Calculations on a GaIn₂As₂Sb(010) slab (Imm2) (t_film = 6.4 Å) with DFT-PBEsol yield an ionisation energy of 4.52 eV.
Calculations on ordered In₀.₇₅Al₀.₂₅N (Cm) with GFN1-xTB (tight binding) yield an atomic volume of 16.1 A^3/atom.
With WC, we obtain for a 2D sheet of MoW₂S₆ (Cm) (layer number N = 1) an ionisation energy of 5.93 eV.
Calculations on a Sc₂LuN₃(101̄0) slab (P3̄m1) (t_film = 11.2 Å) with DFT-PBEsol yield a vacuum work function of 3.61 eV.
Calculations on CoNiSi4 (R-3m) with DFT-PBE (remark: doubtful: it includes the strain energy of another functional's geometry) yield a ΔE_f of -0.44 eV/atom.
With DFT-PBEsol, we obtain for a NbTaO₅(010) slab (P2₁/m) (t_film = 5.7 Å) an electron affinity of 3.94 eV.
Calculations on Y₂LaS₃ (Immm) with revTPSS yield a density of states N(E) averaged over approximately E_F ± 0.4 eV of 0.480 states/eV per atom.
With HSE06@PBE, we obtain for a C(111) slab (Fd3̄m) (film thickness: 18.6 Å, termination: H) an ionisation energy of 3.97 eV.